Calculated properties

Q: What does PBEsol + transition-state theory with r²SCAN vibrations give for Pt₂Si [I4/mmm] (0.2 at.% excess Pt) (remark: the same calculation in r2SCAN missed its lab check on diffusion in compounds; a lower path may exist)?
A: The activation energy for net-transport (non-tracer) diffusion of Pt along the c axis at 300 °C is 2.88 eV, the lg D of Pt parallel to c at 100 °C, mass-transport diffusivity rather than tracer diffusivity, D in cm² s⁻¹ is -37.5, the lg D of Pt parallel to c at 300 °C, mass-transport diffusivity rather than tracer diffusivity, D in cm² s⁻¹ is -23.9 and the lg D of Pt parallel to c at 400 °C, mass-transport diffusivity rather than tracer diffusivity, D in cm² s⁻¹ is -20.2.

Task: estimate the RPBE + transition-state theory with r²SCAN vibrations result for AlPt [P2₁3] (stoichiometric crystal) (remark: the same calculation in r2SCAN missed its lab check on diffusion in compounds; a lower path may exist).
Answer: activation energy for net-transport (not tracer) diffusion of Pt at 300 °C 3.50 eV, log10 D_Pt (cm²/s) at 100 °C, net transport, not tracer -47.1, log10 D_Pt (cm²/s) at 300 °C, net transport, not tracer -30.6 and log10 D_Pt (cm²/s) at 400 °C, net transport, not tracer -26.1

Q: What does RPBE + transition-state theory with r²SCAN vibrations give for PtAl2 [Fm-3m] (0.2 at.% excess Pt) (remark: the same calculation in r2SCAN missed its lab check on diffusion in compounds; a lower path may exist)?
A: The activation energy for net-transport (not tracer) diffusion of Pt at 300 °C is 2.35 eV, the log10 D_Pt (cm²/s) at 100 °C, net transport, not tracer is -35.0, the log10 D_Pt (cm²/s) at 300 °C, net transport, not tracer is -23.9 and the log10 D_Pt (cm²/s) at 400 °C, net transport, not tracer is -20.9.